{"formula": "Ca3NF3", "sg": "Pm-3m", "case": "(110) surface plane", "xc": "r²SCAN+rVV10", "surface formation energy [J/m^2]": 0.96}
{"formula": "Ga2BAs3", "sg": "Cc", "case": "(010) surface plane", "xc": "r2SCAN meta-GGA", "surface formation energy [J/m^2]": 0.81}
{"formula": "ZrWMo", "sg": "Imma", "case": "(013) surface", "xc": "DFT (PBEsol)", "surface formation energy [J/m^2]": 2.98}
{"formula": "Ti16Sn3TeO40", "sg": "P1", "case": "(011) surface", "xc": "r2SCAN meta-GGA", "surface formation energy [J/m^2]": 0.86}